First-principles data

| compound | symmetry | case | functional | remark | net magnetic moment μ [μ_B/atom] |
|---|---|---|---|---|---|
| Fe3Pt6Ni2Ag | C2/m | - | WC | - | 1.14 |
| RhCo<sub>2</sub> | - | (001) film, roughly 12 Å in thickness, corresponding to a {110} face of the cubic parent | PBEsol | - | 1.32 |
| ordered FeSe<sub>0.5</sub>Te<sub>0.5</sub> | Pmmn | (100)-oriented surface, t<sub>film</sub> = 7.8 Å | PBEsol | doubtful | 0.61 |
| CrGe<sub>2</sub>Se<sub>2</sub>S | Immm | - | WC | - | 0.67 |